Simulation summary

trigonal CdZn<sub>3</sub>S<sub>3</sub>Se in P3m1, +4.5% equibiaxial strain in (0001) by PBEsol -> lattice constant a 4.085 angstrom, c lattice constant 12.53 angstrom, density ρ 4.436 g/cm³, mean NN distance 2.393 angstrom, shortest S nearest-neighbour distance 2.324 angstrom, maximum distance from S to its first-shell neighbors 2.530 angstrom
In5As3Sb2 in I-4m2 by PBEsol -> lattice constant a 4.441 angstrom, c lattice constant 31.16 angstrom, density ρ 5.634 g/cm³, mean NN distance 2.701 angstrom, shortest Sb nearest-neighbour distance 2.789 angstrom, maximum distance from Sb to its first-shell neighbors 2.791 angstrom
rhombohedral TlGeI<sub>3</sub> in R3m, uniaxial [0001] strain of +0.8% by r2SCAN -> lattice constant a 8.235 angstrom, c lattice constant 11.22 angstrom, density ρ 4.973 g/cm³, mean NN distance 2.889 angstrom, shortest Ge nearest-neighbour distance 2.748 angstrom, maximum distance from Ge to its first-shell neighbors 3.344 angstrom
orthorhombic BaCo<sub>3</sub>Pb<sub>6</sub> in Cmcm by PBE -> lattice constant a 8.350 angstrom, b-axis length 26.81 angstrom, c lattice constant 4.419 angstrom